DFT results

Within HSE06, WTa2CO2 (space group Amm2) (remark: doubtful: it includes the strain energy of another functional's geometry) is found to have a formation energy from the elements of -0.87 eV per atom.
ordered SrSn2Te2.5S0.5 (space group C2/m) was studied in optB88-vdW, where its calculated band gap equals 0.72 eV.
Within BEEF-vdW, cesium silver gold telluride (Cs2AgAuTe2) (space group P-6m2) (+1% axial strain in the [0001] direction) is found to have an elastic strain energy of 0.281 meV atom⁻¹ and a uniaxial normal stress (compression negative) of 0.256 GPa.
Cu2NiSiO4 (space group P2/m) (-1.6% uniaxial strain along [001]) was studied in HSE06, where its calculated band gap equals 3.12 eV.
Within HSE06, ScLa3Se4O4 (space group C2) is found to have an average volume per atom of 19.5 A^3/atom.
Within HSE06, calcium nickel germanide (CaNiGe) (space group P4/nmm) is found to have a calculated band gap of 0.00 eV.
ZrNi2Si2 (space group I4/mmm) was studied in LDA, where its min. optical phonon freq. at Γ (imag. as negative) equals 175.4 cm⁻¹.
Zr4SiC2S (space group P-6m2) was studied in r2SCAN, where its D(E) averaged from about 0.2 eV below to about 0.2 eV above EF equals 0.359 states/eV per atom.
cobalt germanide (Co4Ge) (space group I4/m) was studied in PBEsol, where its D(E) averaged from about 0.4 eV below to about 0.4 eV above EF equals 1.272 states/eV per atom, its spin polarization near the Fermi level equals -43.52 %, its ω_max(Γ) of the simulation cell equals 281.9 cm⁻¹ and its max. atomic spin moment ms equals 1.197 Bohr magnetons.
TcAgF6 (space group R-3) was studied in WC, where its average volume per atom equals 13.6 A^3/atom.
LaTeF (space group P4/nmm) was studied in r2SCAN, where its electron effective mass equals 0.44 m_e.
lead germanide (Pb3Ge7) (space group R3m) was studied in PET-OMAD-S (machine-learned potential) (remark: without LO-TO splitting), where its top zone-centre optical mode equals 276 cm⁻¹.